Simulation summary

| formula | symmetry | theory | reflectance at 450 nm [%] | reflectance at 550 nm [%] | reflectance at 633 nm [%] | reflectance at 650 nm [%] |
|---|---|---|---|---|---|---|
| YTiZn₂ | P4/mmm | r²SCAN | 43 | 50 | 52 | 51 |
| YRhGe3 | Pmn21 | r²SCAN | 52 | 53 | 54 | 55 |
| MgZnGa5 | P4/mmm | r²SCAN | 86 | 83 | 83 | 83 |
| TaNi2Te2Se | P21/m | r2SCAN+rVV10 | 43 | 40 | 40 | 40 |
| Bi₃Te₂Se | P3̄m1 | r2SCAN+rVV10 | 70 | 63 | 61 | 60 |
| SrPdZnSb₂ | P4/nmm | r²SCAN | 48 | 38 | 41 | 43 |
| HfSiS | P4/nmm | r²SCAN | 41 | 43 | 43 | 44 |
| HoIn | Pm3̄m | r²SCAN | 64 | 61 | 61 | 62 |
| La₃Pd₃Ge₈ | C2/m | r²SCAN | 52 | 55 | 57 | 57 |
| Au₂SiBi | R3̄m | r²SCAN | 77 | 76 | 77 | 77 |
| YScPdZn | P4mm | r²SCAN | 37 | 46 | 56 | 58 |
| Ti₃Ni | Cmcm | r²SCAN | 55 | 52 | 56 | 57 |
| Ni₆ZnGa | P4/mmm | r²SCAN | 61 | 67 | 67 | 67 |
| Pr2MgGe2 | P4/mbm | r²SCAN | 47 | 48 | 47 | 47 |
| Ti6Zn2CN | Fm-3m | r²SCAN | 51 | 54 | 56 | 57 |
| LaMg₃Ag₄ | R3̄m | r²SCAN | 65 | 65 | 66 | 66 |
| Sc₃RhCu₂ | P3̄m1 | r²SCAN | 31 | 40 | 47 | 50 |
| Dy₂Ni₃Si₅ | Ibam | r²SCAN | 48 | 48 | 49 | 49 |
| ScRh₄Zn₈ | I4/mmm | r²SCAN | 47 | 44 | 48 | 51 |
| BaAgAl₂ | R3̄m | r²SCAN | 40 | 43 | 41 | 41 |
| CuTaS2 | P63mc | r²SCAN | 37 | 43 | 44 | 45 |
| SmTe₃ (samarium tritelluride) | Cmcm | r2SCAN+rVV10 | 32 | 41 | 63 | 65 |
| Ti6RhAs2 | P-62m | r²SCAN | 49 | 54 | 60 | 60 |
| NbNi₃Si₂ | C2/m | r²SCAN | 49 | 50 | 51 | 52 |